Task: estimate the PET-OMAD-S (machine-learned potential) result for SnHg4S2Te3 (I4mm).
Answer: formation enthalpy -0.1 eV/atom

Task: estimate the SevenNet-l3i5 (machine-learned potential) result for K$_{2}$HgSnSe$_{4}$ (I$\bar{4}$2m, #121).
Answer: formation enthalpy -0.7 eV/atom